DFT results

* LaNi4Al (space group Cmmm): r²SCAN crystallographic density D_x 7.58 g cm⁻³, ΔE vs. competing phases -17 meV/atom, atomisation energy per atom 4.76 eV per atom, density of states at the Fermi energy 0.37 per eV per atom
* CuZrSi (space group No. 62): r²SCAN, from the optical spectrum ω_p,intra 3.15 eV
* Ba2BiI (space group R-3m): HSE06 calculated direct band gap 1.48 eV
* HgCs2S2 (space group No. 12): r²SCAN+rVV10 calculated direct band gap 2.44 eV